Simulation summary

We ran WC on C$_{3}$CrSiTi (P3m1) and found that its net spin moment is 0.31 μB per atom.
We ran LDA on GaNi$_{9}$Sc$_{2}$ (P4/mmm) (under biaxial strain of +2.4% in the (001) plane) and found that its net spin moment is 0.00 μB per atom.
When NaRuO3 (R-3c) is calculated with mTASK (remark: not the ground state; doubtful), the net spin moment is 0.51 μB per atom.
When Co$_{4}$GaNi$_{3}$ (I4/mmm) (under biaxial strain of -0.5% in the (001) plane) is calculated with PBEsol, the net spin moment is 0.89 μB per atom.
When Ca2MgRhO6 (R-3) is calculated with r2SCAN, the net spin moment is 0.30 μB per atom.
We ran optB88-vdW on Co$_{3}$Fe$_{2}$Pt (P3m1) and found that its net spin moment is 1.78 μB per atom.
When Co$_{8}$IrNi (P3m1) is calculated with rMS-RPBEl, the net spin moment is 1.48 μB per atom.
We ran LDA on Co$_{2}$Fe$_{3}$Ni$_{2}$Pt (Fmmm) and found that its net spin moment is 1.57 μB per atom.
We ran r2SCAN+rVV10 on NiV (Pm-3m) and found that its net spin moment is 1.21 μB per atom.
We ran r2SCAN-L on Co$_{2}$Pt (P-3m1) (under biaxial strain of +2% in the (0001) plane) and found that its net spin moment is 1.30 μB per atom.
When CoPd$_{3}$Pt$_{3}$ (R3m) (ferromagnetic) is calculated with r2SCAN, the net spin moment is 0.60 μB per atom.
We ran r2SCAN on Co$_{5}$Hf (Cmmm) and found that its net spin moment is 1.16 μB per atom.
When MnO$_{4}$TiV (Cm) is calculated with N12 (remark: not the ground state), the net spin moment is 0.88 μB per atom.
We ran MS-PBEl on Al$_{4}$CoPd$_{3}$Sr$_{2}$ (P-4m2) (cell parameters taken from Sr$_{2}$CoPd$_{3}$Ga$_{4}$) and found that its net spin moment is 0.07 μB per atom.
We ran r2SCAN+rVV10 on Co$_{4}$Hf$_{5}$Mo (P4/mmm) (shear strain of +3% between the [100] and [001] directions) and found that its net spin moment is 0.34 μB per atom.
We ran PBEsol on Cl$_{6}$Li$_{2}$MnPb (P-1) (all spins aligned parallel) and found that its net spin moment is 0.50 μB per atom.
We ran HSE06 on AgCoNi$_{6}$ (P2/m) (remark: doubtful: the cell isn't fully relaxed) and found that its net spin moment is 0.89 μB per atom.
We ran WC on FeNiPdPt (P2/m) and found that its net spin moment is 1.08 μB per atom.
We ran r2SCAN+SOC on AlGd$_{3}$O (P-4m2) and found that its net spin moment is 0.00 μB per atom.
We ran PBEsol+SOC on FeLuNO (P4/mmm) and found that its net spin moment is 0.97 μB per atom.
We ran LDA on CdU (P4/mmm) and found that its net spin moment is 0.63 μB per atom.
We ran PBEsol on Ir4NiCu5 (P3m1) and found that its net spin moment is 0.08 μB per atom.
When BaFeNiO$_{5}$Y (P4mm) is calculated with vdW-DF, the net spin moment is 0.62 μB per atom.
When CoNi$_{5}$Ti (I4mm) is calculated with OFR2, the net spin moment is 0.60 μB per atom.
We ran HSE03 on CuMoO$_{4}$ (Cmcm) (under uniaxial strain of +2.4% in the [100] direction, other dimensions fixed) and found that its net spin moment is 0.17 μB per atom.
We ran PBEsol on CrFeNd$_{2}$O$_{6}$ (P4/mmm) and found that its net spin moment is 1.16 μB per atom.
We ran PBEsol on CsSe$_{2}$V (C2/c) (alternating spin-up and spin-down (110) planes) and found that its net spin moment is 0.00 μB per atom.
We ran optB88-vdW on Ni5Co2Sn (I4/mmm) and found that its net spin moment is 0.59 μB per atom.
We ran PBEsol on Ni2VPO7 (Cm) (spins 120° spiral) and found that its net spin moment is 0.00 μB per atom.
We ran PBEsol on Co6PdCu (Pmm2) and found that its net spin moment is 1.25 μB per atom.
We ran HISS on AlFe$_{2}$Ir$_{2}$SnTi$_{2}$ (P-4m2) (under uniaxial strain of -3% in the [110] direction, other dimensions fixed) and found that its net spin moment is 0.12 μB per atom.
We ran PBEsol on rutile VO2 (P42/mnm) (-0.75% uniaxial strain along [110]) and found that its net spin moment is 0.33 μB per atom.